Calculated properties

According to r²SCAN+U+rVV10, AgVI3 in R-3 has a Vzz at the Ag nucleus of 14.1 ×10²¹ V/m², an Ag quadrupolar asymmetry parameter ηQ of 0.00, a Vzz at the V nucleus of 0.165 ×10²¹ V/m², a V quadrupolar asymmetry parameter ηQ of 0.00, a magnitude of the V quadrupole coupling constant of 0.208 MHz and a highest zero-field quadrupole resonance frequency of the V nuclei of 0.044 MHz. According to r²SCAN, panichiite (Cl₆H₈N₂Sn) has a r²SCAN energy gap without spin-orbit interaction of 3.03 eV. According to r²SCAN+rVV10, the indium chromium selenide InCrSe₃ in Pnma has an energy above the convex hull of 31 meV atom⁻¹, a cohesive energy per atom of 3.62 eV per atom and a volumetric mass density of 5.17 g/cm³. At the r²SCAN level, CeLa₂NiPt₂Sn₃ in Amm2 shows an average QTAIM atomic volume of La of 21.3 Å^3, an average QTAIM atomic volume of Ce of 20.6 Å^3, an average QTAIM atomic volume of Ni of 16.5 Å^3, an average QTAIM atomic volume of Pt of 27.1 Å^3 and an average QTAIM atomic volume of Sn of 24.7 Å^3. According to r²SCAN+U+rVV10 shifted to the HSE06 gap, the silver nickel iodide Ag₂NiI₄ in Fmm2 has a long-wavelength index of refraction of 2.20, an ion-clamped dielectric constant of 4.83, a 589 nm refractive index of 2.54, a birefringence Δn at long wavelengths of 0.107, a birefringence Δn at 589 nm of 0.315 and a lowest photon energy with direct absorption coefficient α_dir ≥ 1 μm⁻¹ of 2.13 eV. According to r²SCAN, the scandium rhodium arsenide Sc₆RhAs₂ in P-62m has a Vzz at the Rh nucleus of 10.2 ×10²¹ V/m², a Rh quadrupolar asymmetry parameter ηQ of 0.00, a Vzz at the As nucleus of -0.25 ×10²¹ V/m², an As quadrupolar asymmetry parameter ηQ of 0.00, a magnitude of the As quadrupole coupling constant of 1.90 MHz and a highest zero-field quadrupole resonance frequency of the As nuclei of 0.952 MHz. According to r²SCAN+U, the magnesium manganese fluoride MgMnF₅ in P-1 has a heat of formation of -3.20 eV per atom. According to r²SCAN, the calcium copper oxide Ca₂Cu₃O₅ in Immm has a hole effective mass along b of 0.85 m_e, a m*h,∥c of 0.90 m_e and an a-axis hole effective mass of 9.6 m_e.